Formula  Symmetry  System  Theory  Remark  Result
4H-SiC  P63mc  Ir_i defect, 4H polytype, charge 0, spin 1/2, about C1 symmetry, nucleus: C with 4 Si at 1.88 to 1.90 Å, 3.01 Å from the atom with the most spin  PBEsol on HSE06 geometries  -  isotropic ¹³C hyperfine coupling a 21.8 MHz; axial ¹³C hyperfine coupling b (A∥ = a + 2b) 2.69 MHz; net spin on the atom (in its Voronoi cell) 0.029 electrons
Si-Si back-bond oxidation of corner SiF-Si on an H-saturated Si10 cluster mimicking a (111) silicon face, by H2O2 and NH3 in water  -  stepwise oxidation mechanism, with 3 additional explicit waters, etchant as a preformed complex at 1 M  ωB97M-V/SMD//B3LYP-D4  this method missed its lab check  Gibbs energy of the reactant complex relative to the separated reactants (25 °C) 29.3 kJ/mol; Gibbs energy of the first transition state relative to the separated reactants (Si-O forms and H transfer, 25 °C) 40.9 kJ/mol; Gibbs energy of the intermediate relative to the separated reactants (adduct, 25 °C) 24.8 kJ/mol; Gibbs energy of the second transition state relative to the separated reactants (Si-O forms, Si-Si breaks, O-O breaks and H transfer, 25 °C) 34.3 kJ/mol; Gibbs energy of the product complex relative to the separated reactants (25 °C) -490.5 kJ/mol
clean monoclinic HfO2(001) slab  -  surface Hf atom (bonded to 4 O, and to Cl of the adsorbate; 0.8 Å below the adsorbate-free surface's top heavy atom) beside intact adsorbed AlMe2Cl, surface coverage 0.95 nm⁻²  r²SCAN+rVV10  the surface is metastable, as it has a lower form; a bond of the surface opens  shortest bond length Hf-O 1.90 Å; longest bond length Hf-O 2.15 Å; bond length Hf-Cl (to the adsorbate) 2.46 Å
6-fold site of α-AlF3(01-12)  -  reaction Al* + F* + SiH4(g) → AlH* + SiH3F(g) at a top Al atom (originally bonded to 6 F), A = 1.92 nm² per surface cell  HSE06-D3(BJ)//r²SCAN+rVV10  not checked against measurements  reaction energy of the ligand's uptake 0.76 eV
aqueous conversion of [Ce(C6H4O2)2(H2O)4]⁻ (square antiprismatic, doublet, ligand bound by 4 phenolic O) to [Ce(C6H4O2)2(H2O)2]⁻ (trigonal prismatic, doublet, ligand bound by 4 phenolic O)  -  balanced by liquid water; ligand, in any protonation state: catecholate  ωB97M-V/SMD//B3LYP-D4 with 12 explicit outer waters and a learned potential's vibrations  not checked against measurements; unsure by about 10 kJ/mol  standard Gibbs energy change at 25 °C 26.0 kJ/mol
amorphous indium gallium oxide with an atomic In:Ga ratio of 1:1  -  O atom (bonded to 1 In and 2 Ga; 2.91 Å from the defect) at an O vacancy holding one H (charge +1; as H on metal; the missing O was bonded to 2 In and 2 Ga; nearest metals Ga at 1.6 Å, In at 2.2 Å, In at 2.3 Å, Ga at 2.6 Å and Ga at 3.6 Å)  HSE06 on r²SCAN geometries  such values missed their lab check; a learned potential made the glass  quadrupole coupling C_Q of ¹⁷O 6.24 MHz
regular As-As bond with added NH near the interface of Al2O3 on As-terminated In0.5Ga0.5As(001)  -  1.2 Å deep in In0.5Ga0.5As, interface 1, top As-terminated In0.5Ga0.5As(001)/Al2O3 interface  HISS  one site in one model; a lower structure may be missing; the passivant doesn't stay bonded at the defect; includes a wider rearrangement of the stack; not checked against measurements  binding energy (positive if bound) relative to a free NH radical (charge +2 before and after) 3.32 eV
Zn-doped Σ27(115)[1-10] STGB in fcc Cu  -  most stable solute configuration, Γ = 1/1.00 atoms/nm²  r²SCAN  -  shortest Zn-Cu distance from the solute 2.54 Å; Bader charge of the Zn solute 0.27 e; Voronoi volume of the Zn solute 12.8 Å³
β-Si3N4(0001) surface terminated with 6.0 NH2 and 6.0 NH per nm²  -  band of the N-H stretch of weakly hydrogen-bonded NH bonded to two Si (one mode per cell) at the reacting site before the step N-H* + Ru(EtCp)(dmpd) → N-Ru(EtCp)* + Hdmpd (dmpd = 2,4-dimethylpentadienyl), A_cell = 1.5 nm²  rev-vdW-DF2  such values missed their lab check in r2SCAN+rVV10  harmonic wavenumber 3261 cm-1
reaction Ru(tmm)(CO)3* + O* → Ru(CH2C(CH)CH2)(CO)3* + OH* on Ru(10-15) precovered with 8.9 O per nm²  -  1.69 nm² cell, tmm: trimethylenemethane  RPBE//rev-vdW-DF2  the layer rearranges into a higher form than its reference, and a lower one may exist; an adsorbed state may be short-lived; the layer rearranges into a lower form than its reference; the layer has a lower arrangement that the search missed; the barrier may be far too high, as the path may not begin at the reactant's lowest pose; the search may have missed a lower arrangement of the layer  activation barrier from the separately adsorbed reactants 1.60 eV
amorphous indium zinc oxide with an atomic In:Zn ratio of 5:1  -  O atom (neighbours In at 2.01 Å (which has 5 O), In at 2.02 Å (6 O), In at 2.08 Å (6 O); 2.73 Å from the defect) at interstitial H (charge -1; as H on metal; nearest metals In at 1.9 Å, In at 1.9 Å, In at 3.1 Å, In at 3.3 Å and Zn at 3.4 Å)  r²SCAN  such values missed their lab check; a learned potential made the glass; usually not the lowest form at this charge  quadrupole coupling C_Q of ¹⁷O 4.77 MHz; field-gradient asymmetry η 0.07
exchange reaction MoF5(g) + BCl3(g) → MoClF4(g) + BCl2F(g)  -  -  PW6B95-D3(BJ)//ωB97X-D3(BJ)  not checked against measurements  activation enthalpy at 298 K (from separated reactants, doublet path) -15.2 kJ/mol
CC(O)CHCO on Rh(100)  -  -  rev-vdW-DF2  this method missed its lab check  formation energy (against CH4(g), H2O(g) and H2(g)) 4.94 eV
gas-phase reaction WF6 + Si(OH)3(Si(OH)3) → W(Si(OH)3)F5 + SiF(OH)3  -  second reactant: a molecular model of an oxygen vacancy, which is an Si-Si bond; surface modeled: silica  ωB97X-D3(BJ)  -  reaction entropy at 298 K and 1 bar 34.7 J/(mol K); zero-point contribution to the reaction enthalpy 0.3 kJ/mol
ordered Mg0.5Zn0.5Se  P-4m2  Ba_Zn defect, alloy with an ordered atomic arrangement  DD-RSH-CAM  a lower state may be missing; a further charge may be stable  highest stable charge 2 e
amorphous-phase Ga2O3  -  14 O atoms (those within 4 Å of the defect) at an O vacancy holding one H (charge +1; as H on metal; the missing O was bonded to 3 Ga; nearest metals Ga at 2.0 Å, Ga at 2.0 Å, Ga at 2.2 Å, Ga at 3.1 Å and Ga at 3.3 Å)  r²SCAN  not checked against measurements; a learned potential made the glass; without the cell's charged background, about 0.2 eV higher per unit of positive charge  mean initial-state O 1s binding-energy shift (relative to the same atoms without the defect) 0.30 eV
Ni3Si  Pm-3m  In_Ni defect, rich limits from the elemental reference phases or the onset of spontaneous vacancy formation, neglecting secondary compound phases  r²SCAN  not checked against measurements  solution energy (Ni-rich, In from bulk In) 1.95 eV; solution energy (Si-rich, In from bulk In) 1.37 eV
Ti2AlC  P63/mmc  Mg migration by the vacancy mechanism, on Al's site, paired with a vacancy of Al  RPBE on r²SCAN geometries  the same calculation in r2SCAN missed its lab check; diffusion in real samples may be far faster  activation energy of diffusion with equilibrium vacancies (against bulk Al) 3.55 eV
p(2×2) asymmetric-dimer reconstruction of clean Si(100)  -  Cl atom (bonded to Mo, and to Si of the surface; one of 4 alike) of intact adsorbed MoCl5, surface coverage 0.85 nm⁻²  r²SCAN on r²SCAN+rVV10 geometries  may be in another magnetic state; at best metastable, as a reacted form is lower; less sure, as electrons probably drifted into a level that the hole pulls down  Bader charge of Cl (with the core hole, counting its charge) -0.06 e; adsorbate's gain of Bader electrons with the core hole (which overstates the charge transfer) 0.52
interstitial H near the interface of amorphous La2O3 on amorphous HfO2  -  1.2 Å into the amorphous La2O3 from interface 1, bonded to 1 O at charge +1, bonded to 3 La at charge -1  HSE06  one site in one model; includes a wider rearrangement of the stack; not converged with the cell's size; this method missed its lab check  transition level above valence band of amorphous La2O3 (+1/-1) 3.01 eV; transition level below conduction band of amorphous La2O3 (+1/-1) 1.71 eV; transition level above valence band of amorphous HfO2 (+1/-1) 3.70 eV; transition level below conduction band of amorphous HfO2 (+1/-1) 1.85 eV
the reaction Ru(Me-amd)2(CO)2* → Ru(Me-amd)2(CO)* + CO* on Al-terminated RuAl(100) precovered with 14.9 Al per nm²  -  1.61 nm² cell, Me-amd: N,N'-dimethylacetamidinate  harmonic transition-state theory on r²SCAN+rVV10//rev-vdW-DF2  the same calculation in rev-vdW-DF2 missed its lab check on clean surfaces' barriers; the surface itself rearranges; the saddle has no imaginary mode on a rigid slab; the layer is metastable; an earlier saddle may be higher; may be too fast, as any rise to the separated fragments isn't counted  log10 of the forward rate constant in s⁻¹ (200 °C) 2.7; log10 of the forward rate constant in s⁻¹ (300 °C) 4.2; log10 of the forward rate constant in s⁻¹ (400 °C) 5.3
vitreous Ta2O5  -  reaction Ta-O + HCl → Ta-Cl + H-O of one molecule with one Ta-O bond, one bond chosen for a low-lying TS, d(Ta–O) = 2.01 Å, ∠Ta–O–Ta = 100° and 141° from this bond, 5 O on the attacked Ta, 3 Ta on the leaving O  transition-state theory on r²SCAN+rVV10  not checked against measurements; a learned potential made the glass; may be several orders of magnitude too high; the search is unsure in glasses with a metal; the attacked bond doesn't fully break; no tunnelling or back reaction  log10 of the rate constant in s⁻¹ (once the molecule is beside the bond, 25 °C) 8.6; log10 of the rate per bond in s⁻¹ (in equilibrium with the gas at 1 bar, 25 °C) 0.0
F dopant at the O site of amorphous In-Zn-O with cation ratio In:Zn = 1:3  -  at an O site with original bond lengths of 1.95, 1.98 and 2.01 Å (Zn–O) and 2.22 Å (In–O)  HISS  a learned potential made the glass; not checked against measurements; one site in one model  Fermi level, counted upwards from the conduction band minimum, at which the ion takes two electrons and parts into a neutral O vacancy and a distant ion (charge +1) 0.27 eV
Zn interstitial near the amorphous Al2O3/amorphous InGa3Zn2O8 interface  -  5.8 Å into the amorphous InGa3Zn2O8 from interface 1, bonded to 3 O at charge +2  HSE06  one site in one model; shallow levels aren't counted  stable charge across the gap of amorphous InGa3Zn2O8 2 e